HoU2Ni9 [R-3m] by DFT-r2SCAN → average energy of a set of vacancies 1.08 eV
SrZn4Ge3 (strontium zinc germanide) [P4/mmm] by DFT-r2SCAN → average energy of a set of vacancies 0.47 eV
Mn-Ni compound MnNi5 [Cmmm] by DFT-r2SCAN → average energy of a set of vacancies 1.80 eV
Sc3ReSi3 (scandium rhenium silicide) [Pnma] by DFT-r2SCAN → average energy of a set of vacancies 2.18 eV
Lu2Ir3Si [R-3m] by DFT-r2SCAN → average energy of a set of vacancies 1.72 eV
Ti-W compound TiW3 [Immm] by DFT-r2SCAN → average energy of a set of vacancies 3.27 eV
Ti6Ni16Si7 (titanium nickel silicide) [Fm-3m] by DFT-r2SCAN → average energy of a set of vacancies 1.77 eV
Zr-Fe-Ni compound Zr2Fe3Ni4 [C2/m] by DFT-r2SCAN → average energy of a set of vacancies 1.82 eV
Ce-Co-Al compound CeCoAl4 [Pmma] by DFT-r2SCAN → average energy of a set of vacancies 1.20 eV
Pt-Zn-In compound Pt6ZnIn [Fm-3m] by DFT-r2SCAN → average energy of a set of vacancies 1.16 eV
CaCu5-type LaNi5 [P6/mmm] by DFT-r2SCAN → average energy of a set of vacancies 1.20 eV
Ca2Au3Sb (calcium gold antimonide) [Pmm2] by DFT-r2SCAN → average energy of a set of vacancies 0.79 eV